First-principles data

hexagonal Au3Si2Y (P6/mmm) | DFT (LDA) | density of states N(E) averaged over approximately EF ± 0.2 eV 0.407 states/eV per atom
tetragonal Co4Ga3Nb (I4/mmm) | WC | density of states N(E) averaged over approximately EF ± 0.2 eV 0.396 states/eV per atom | near-EF spin polarization 45.72 % | maximum local spin moment 0.595 μB
cubic cadmium oxide (Pm-3m), under 3 GPa | vdW-DF-cx | density of states N(E) averaged over approximately EF ± 0.2 eV 0.273 states/eV per atom | ⟨vF⟩ 1.615 10⁵ m/s
tetragonal CrIr4PdRh2 (P-4m2) | DFT-r2SCAN | density of states N(E) averaged over approximately EF ± 0.2 eV 0.901 states/eV per atom | near-EF spin polarization 16.33 % | maximum local spin moment 2.192 μB
orthorhombic PtTi5 (Cmmm), uniaxially strained by +3% along [010] | DFT-PBEsol | density of states N(E) averaged over approximately EF ± 0.2 eV 1.244 states/eV per atom | elastic strain energy 4.469 meV per atom | σ_uniaxial (tensile > 0) 3.702 GPa
orthorhombic LaPdSi2 (Cmcm) | HSE12+SOC (remark: doubtful: the k-mesh, or the interpolation on it, may be too coarse) | density of states N(E) averaged over approximately EF ± 0.2 eV 0.312 states/eV per atom
orthorhombic Al3Au5 (Cmmm) | DFT-r2SCAN | density of states N(E) averaged over approximately EF ± 0.2 eV 0.220 states/eV per atom
cubic Ni7V (Fm-3m) | DFT-r2SCAN (remark: doubtful) | density of states N(E) averaged over approximately EF ± 0.2 eV 0.948 states/eV per atom | near-EF spin polarization -78.89 % | G_Hill 101.0 GPa | modulus of elasticity (Hill average) 262.3 GPa | elastic constant C11 296.8 GPa | elastic constant C12 177.8 GPa
Sb4SSe5 (C2/m), -1.2% biaxial strain in the (001) plane | TPSS | density of states N(E) averaged over approximately EF ± 0.2 eV 0.141 states/eV per atom
rhombohedral Ga4Pd3Pt (R3) | LAK | density of states N(E) averaged over approximately EF ± 0.2 eV 0.230 states/eV per atom
tetragonal Al4LaNb2 (I4/mmm) | DFT-r2SCAN | density of states N(E) averaged over approximately EF ± 0.2 eV 0.799 states/eV per atom | G_Hill 58.32 GPa | modulus of elasticity (Hill average) 147.6 GPa | elastic constant C11 196.2 GPa | elastic constant C12 74.94 GPa | elastic constant C13 64.00 GPa
L12 Ni3Pt, +2% (111) biaxial strain, out-of-plane dimension fixed | DFT (LDA) | density of states N(E) averaged over approximately EF ± 0.2 eV 1.692 states/eV per atom | ⟨vF⟩ 2.477 10⁵ m/s | near-EF spin polarization -61.03 % | maximum local spin moment 0.672 μB | elastic strain energy 15.39 meV per atom | mean in-plane stress σ∥ (positive = tensile) 10.91 GPa
trigonal HfS2Se2Ti (P-3m1) | rev-vdW-DF2 | density of states N(E) averaged over approximately EF ± 0.2 eV 0.260 states/eV per atom
monoclinic AgAuGa4Pt2 (Pm), +1% isotropic strain within the (010) plane | DFT-r2SCAN | density of states N(E) averaged over approximately EF ± 0.2 eV 0.238 states/eV per atom | elastic strain energy 1.359 meV per atom | mean in-plane stress σ∥ (positive = tensile) 1.285 GPa
hexagonal AlCoNiPd3 (P-6m2) | DFT-PBEsol | density of states N(E) averaged over approximately EF ± 0.2 eV 1.096 states/eV per atom | near-EF spin polarization -68.62 % | maximum local spin moment 1.944 μB
tetragonal CuOPTh (P4/nmm), -2% isotropic strain within the (110) plane | DFT-r2SCAN | density of states N(E) averaged over approximately EF ± 0.2 eV 0.035 states/eV per atom | elastic strain energy 10.30 meV per atom | mean in-plane stress σ∥ (positive = tensile) -5.219 GPa
Cr4WC4N (R-3m) | rSCAN | density of states N(E) averaged over approximately EF ± 0.2 eV 0.521 states/eV per atom | near-EF spin polarization 68.69 % | maximum local spin moment 2.573 μB
cubic TeTi3 (Pm-3n), ε = +2% along [001], all other strain components zero | DFT-HSE06 | density of states N(E) averaged over approximately EF ± 0.2 eV 1.135 states/eV per atom | elastic strain energy 2.369 meV per atom | σ_uniaxial (tensile > 0) 2.293 GPa
hexagonal AsCaPd (P-6m2) | DFT-r2SCAN | density of states N(E) averaged over approximately EF ± 0.2 eV 0.443 states/eV per atom | ⟨vF⟩ 6.447 10⁵ m/s | G_Hill 28.64 GPa | modulus of elasticity (Hill average) 76.02 GPa | elastic constant C11 154.5 GPa | elastic constant C12 95.42 GPa
monoclinic Al3CoW4 (Cm) | DFT-PBEsol | density of states N(E) averaged over approximately EF ± 0.2 eV 0.760 states/eV per atom | near-EF spin polarization -2.68 % | maximum local spin moment 0.629 μB
trigonal Al2CuNi3 (P3m1), +1.2% isotropic strain within the (11-20) plane | DFT (LDA) | density of states N(E) averaged over approximately EF ± 0.2 eV 0.692 states/eV per atom | elastic strain energy 3.289 meV per atom | mean in-plane stress σ∥ (positive = tensile) 3.726 GPa
hexagonal gadolinium trihydride (P6_3/mmc), +2% isotropic strain within the (0001) plane | DFT-HSE06 | density of states N(E) averaged over approximately EF ± 0.2 eV 0.013 states/eV per atom | maximum local spin moment 6.864 μB
Sc6AlGaO2 (Fmmm), -1.5% uniaxial strain along [010] | DFT-PBEsol | density of states N(E) averaged over approximately EF ± 0.2 eV 0.566 states/eV per atom | elastic strain energy 2.384 meV per atom | σ_uniaxial (tensile > 0) -3.165 GPa
D019 Co3W (P6_3/mmc), +1.2% isotropic strain within the (0001) plane | DFT-PBEsol | density of states N(E) averaged over approximately EF ± 0.2 eV 0.756 states/eV per atom | near-EF spin polarization -6.06 % | maximum local spin moment 0.321 μB | elastic strain energy 6.191 meV per atom | mean in-plane stress σ∥ (positive = tensile) 7.213 GPa